Calculated properties

Crystal; Space group; Theory; Elastic stiffness coefficient c44 [GPa]; Isotropic Poisson ratio (VRH); Longitudinal sound velocity vl (polycrystalline) [km/s]; Polycrystalline shear wave velocity [km/s]; Debye temperature from elastic wave velocities [K]
Sr3BAsO3; P63/mmc; SevenNet-l3i5 (machine-learned potential); 26.84; 0.254; 4.930; 2.833; 344.4
Hf3Ta2NbC6; P-3m1, #164; PET-OMAD-S (machine-learned potential); 204.8; 0.238; 6.168; 3.615; 528.3
CsPbO6I; P312, #149; SevenNet-0 (machine-learned potential); 8.36; 0.285; 3.101; 1.701; 206.6
TiWRu4Al2; P4/mmm; PET-OMAD-S (machine-learned potential); 121.9; 0.269; 6.216; 3.493; 482.8